DFT results

compound  case  functional  remark  result
otherwise clean Si0.5Ge0.5(001)(2×1) of an unrelaxed epilayer lattice-locked to silicon, −2.0% biaxial strain  reaction SnH3* → SnH2* + H* (decomposition of an adsorbed fragment; the group's H moves to a surface Si atom that is three or more bonds from its site, and its Sn atom bonds to a surface Si atom that is two bonds from its site) at the two atoms of one dimer (Si-SnH3 and Si-H), periodic surface cell, 2.36 nm²  r2SCAN+rVV10  one random arrangement of the alloy  d(H–Si) at the TS (bond formed) 1.53 Å; d(Sn–Si) at the TS (bond formed) 4.18 Å; R(Sn-H) in the transition-state geometry, bond broken 2.45 Å; lower bound on the imaginary frequency of the transition state 46 cm-1
SiO2(101) (α-cristobalite, 4.9 single silanols/nm²)  reaction O-Si(SiCl3)Cl2* + NH3 → O-SiCl2(NH2)* + SiHCl3 (co-reactant's ligand exchange; following O-H* + Si2Cl6 → O-Si(SiCl3)Cl2* + HCl; the grafted Si is bonded to one O of the surface; SiCl3 = trichlorosilyl), slab area 1.63 nm² per cell  r2SCAN+rVV10  -  TS bond length of the new H-Si bond 3.09 Å; TS bond length of the new Si-N bond 1.85 Å; saddle-point distance R(N···H) of the bond broken in the reaction 1.03 Å; Si-Si distance at the transition state (a bond that the reaction breaks) 3.17 Å